With DFT (PBEsol), we obtain for a Pb-on-Ga substitution (site 4 of 8) in ordered GaAs0.875Sb0.125 (#8) (1 of 24 replaced) a length of lattice vector a of 7.093 angstrom, a unit-cell parameter b of 4.094 angstrom, a length of lattice vector c of 26.72 angstrom, an average distance from the dopant site to its 4 nearest neighbors of 2.721 angstrom and a relative change in volume per atom of 1.762 %. With HSE03, we obtain for ScGaZnO4 (#160) a calculated minimum direct band gap of 3.965 eV.